Calculated properties

## SnHfCa2N4 (space group P2/m)
r2SCAN meta-GGA results
hole effective mass including the polaron correction: 0.88 mₑ